Computed values

With ωB97M-V//PBE0-D3(BJ), we obtain for the gas-phase reaction Mn(Me-amd)2 + H2O → Mn(OH)(Me-amd) + HMe-amd (Me-amd: N,N'-dimethylacetamidinato) (remark: not checked against measurements) a reaction Gibbs free energy at 298 K and 1 bar of 27 kJ mol⁻¹, a reaction Gibbs free energy at 500 K and 1 bar of 16 kJ mol⁻¹ and a reaction Gibbs free energy at 700 K and 1 bar of 3 kJ mol⁻¹.